Simulation summary

r2SCAN+rVV10//rev-vdW-DF2 predicts that the reaction OH* → H* + O* on Si-terminated IrSi(011) (axes b < a < c) (remark: not checked against measurements) has a ΔrE for separately adsorbed species of 1.05 eV.

r2SCAN+rVV10 gives an O atom (bonded to C; one of 6 alike) of intact adsorbed dicobalt hexacarbonyl tert-butylacetylene on Ir(111), with a quarter layer of O in fcc hollows (2×2) (coverage 0.98 per nm²) (remark: at best metastable, as a reacted form is lower) a d(O–C) of 1.14 Å and a z coordinate relative to the highest non-hydrogen atom of the slab without adsorbate of 5.3 Å.

BEEF-vdW + harmonic transition-state theory on rescaled rev-vdW-DF2 geometries and vibrations predicts that H penetration into Rh(111) (1.8 H atoms per nm², from the lowest-energy adsorption site to the lowest-energy subsurface site at depth ≤ 2.15 Å, without tunneling) has a decimal logarithm of the rate constant k in reciprocal seconds at 200 °C of 5.1, a decimal logarithm of the rate constant k in reciprocal seconds at 300 °C of 6.5 and a decimal logarithm of the rate constant k in reciprocal seconds at 400 °C of 7.5.

ωB97M-V//ωB97X-D3(BJ) predicts that the gas-phase dissociative electron attachment e⁻ + ZrCl3(OPh) → ZrCl2(OPh) + Cl⁻ (remark: not checked against measurements) has a thermochemical threshold at 0 K of 1.37 eV.

r2SCAN+rVV10 predicts that one Kr atom in amorphous HfSiO4 network (remark: not checked against measurements; a learned potential made the glass) has a median over 5 cells of the minimum solution energy (relative to the free gas, negative if bound) of -0.22 eV and a ZPE-corrected solution energy at the most stable site (relative to the free gas, negative if bound, median of 5 cells) of -0.21 eV.

PBEsol ΔSCF on r2SCAN+rVV10 geometries gives a surface Mo atom (bonded to 10 Mo, and to N of the adsorbate; 0.1 Å above the adsorbate-free surface's top heavy atom) beside intact adsorbed SiMe3(NHSiMe3) on clean Mo(110) (at a coverage of 0.89/nm²) (remark: its lab check passed, but had no case like this) a Mo 3d5/2 binding energy (referenced to the Fermi level, calibrated to one measured line) of 227.80 eV and a Mo 3d5/2 relative binding energy (substrate line set to zero) of -0.09 eV.

LAK on r2SCAN geometries gives an O atom (bonded to 1 In and 2 Zn at 1.89 to 2.03 Å) in amorphous InGaZnO4 of low density (4.75 g/cm³) (defect-free, quenched sample 8) (remark: such values missed their lab check; a learned potential made the glass) an oxygen-17 quadrupolar coupling C_Q of 4.52 MHz.

r2SCAN gives amorphous In_2Ga_3Zn_1O_x (remark: a learned potential made the glass) a mean d_In-O (bond length) of 2.178 Å, a mean d_Ga-O (bond length) of 1.893 Å, a mean d_Zn-O (bond length) of 2.023 Å, a ⟨CN⟩ of In of 5.51, a ⟨CN⟩ of Ga of 4.36 and a ⟨CN⟩ of Zn of 4.31.